Calculated properties

Task: estimate the DFT-r2SCAN result for Cr3F8 in P2, #3.
Answer: formation energy -2.97 eV/atom

Q: What does r2SCAN+rVV10 give for Ni3Ga in Pm-3m?
A: The formation energy is -0.29 eV/atom.

Task: estimate the r2SCAN+rVV10 result for RbPaF6 in Cmme, #67.
Answer: formation energy -3.79 eV/atom

Q: What does DFT-r2SCAN give for WRuB in Pnma, #62 (spin-restricted)?
A: The formation energy is -0.22 eV/atom.

Task: estimate the DFT-r2SCAN result for Na3Li6Ba2Mg2 in P6/mmm, #191.
Answer: formation energy 0.09 eV/atom

Q: What does DFT-HSE06 give for xenotime YPO4?
A: The formation energy is -3.19 eV/atom.

Task: estimate the optB88-vdW result for Tl2Hg3S4 in C2, #5.
Answer: formation energy -0.17 eV/atom

Q: What does DFT-PBE give for OsPS in P21/c, #14?
A: The formation energy is -0.53 eV/atom.

Q: What does r2SCAN+rVV10 give for K2NaSb in F-43m, #216?
A: The formation energy is -0.56 eV/atom.

Task: estimate the DFT-PBEsol result for Na2RaSiO4 in I-42m, #121.
Answer: formation energy -2.46 eV/atom

Task: estimate the DFT-HSE06 result for TlTaF6 in R-3, #148.
Answer: formation energy -3.11 eV/atom

Task: estimate the r2SCAN+rVV10 result for Si3B2C3S2 in P3m1.
Answer: formation energy -0.36 eV/atom

Q: What does r2SCAN+rVV10 give for TlLuSe2 in R-3m, #166?
A: The formation energy is -1.54 eV/atom.

Task: estimate the DFT-r2SCAN result for Ba4Ta2O9 in P-3m1, #164.
Answer: formation energy -3.21 eV/atom

Task: estimate the DFT-PBE result for Ca5Ni2B4N6 in P4mm, #99 (spin-restricted).
Answer: formation energy -0.93 eV/atom

Task: estimate the DFT-r2SCAN result for NbNi6Sb in Pmm2, #25.
Answer: formation energy -0.15 eV/atom